* Mg2Pd3Sb in P-3m1: DFT-PBEsol softest optical mode frequency at q = 0 (negative if unstable) 44.70 cm-1
* Ag2 Nb1 Pd9 in P4/mmm, neutral Pd_Ag center, relative to the pure elements, supercell of 24 atoms: TM (remark: doubtful: it includes the strain energy of another functional's geometry) defect formation energy 0.0 eV